First-principles data

At the hybrid DFT (HSE06) level, C15 NbCo2 (space group Fd-3m, No. 227) shows a theoretical E_gap of 0.00 eV. Experimentally, NbCo2 (Fd-3m) has a band gap of 0 eV (MgCu2 type, a metal, no gap).
According to HSEsol, Nb2ReS3Se3 (space group Cm, No. 8) has an electronic DOS in a window of about ±0.2 eV centered on the Fermi energy of 0.289 states/eV per atom.
According to PET-OMAD-S+D3(BJ) (machine-learned potential), Ag2TeCl6 (space group R3, No. 146) (R3 site ordering, fraction of unlike pairs = 33%) has a maximum phonon frequency at Γ (simulation cell) of 307.9 1/cm.
At the SevenNet-0 (machine-learned potential) level, Li2TeF6 (space group P-31c) shows an aggregate shear-wave velocity V_S of 1.827 km s⁻¹ and a Debye characteristic temperature from elastic data of 261.7 K.
According to optB88-vdW, Zr3S4Te2 (space group C2/m, No. 12) has a mean atomic volume of 27.0 Å3/atom.
According to rev-vdW-DF2, Sc2Si4O11 (space group P-1, No. 2) (uniaxial strain ε = +1.6% along [100]) has an effective mass of electrons of 1.18 m₀.
According to r2SCAN+rVV10, NbAgCu4 (space group F-43m) has an electronic DOS in a window of about ±0.2 eV centered on the Fermi energy of 0.456 states/eV per atom.
According to DFT (r2SCAN), In3Al2As2Sb3 (space group Cm, No. 8) (under biaxial strain of +1% in the (001) plane) has a theoretical E_gap of 0.47 eV.
According to DFT (PBEsol), BaAu2HfS4 (space group I222, No. 23) has a formation energy per atom of -1.10 eV atom⁻¹.
According to DFT (r2SCAN), Sc4AsS4 (space group C2/m, No. 12) (uniaxial strain ε = +3% along [100]) has a longest Sc bond length in the first coordination shell of 2.701 Å and an average transverse strain of -0.627 %.
At the hybrid DFT (HSE06) level, Rb2SrSn2Te4 (space group C2/m, No. 12) shows a formation energy per atom of -0.97 eV atom⁻¹.
According to MACE-MPA-0 (machine-learned potential), LaMgPO (space group R-3m, No. 166) has a minimum optical phonon frequency ω_min at the Γ point (imaginary modes negative) of 79.19 1/cm.
According to MACE-MPA-0 (machine-learned potential), Ti4MoN5 (space group I4/mmm, No. 139) (remark: without LO-TO splitting) has a highest optical phonon frequency at Γ of 507 1/cm.
At the DFT (PBEsol) level, SrOsFeO6 (space group P-31m) (remark: not the ground state) shows a mean atomic volume of 13.2 Å3/atom.
At the DFT (PBEsol) level, Co4Ni3Cu (space group P2/m, No. 10) (at the lattice parameters of Co4Ni3Ag) shows an average distance from each atom to its closest neighbor of 2.479 Å and an average distance from the Cu site to its 12 nearest neighbors of 2.527 Å.
At the r2SCAN+D3(BJ) level, C7H8N4Te (space group P2_1, No. 4) (under biaxial strain of -3% in the (010) plane) (remark: doubtful) shows an effective mass of electrons of 3.92 m₀.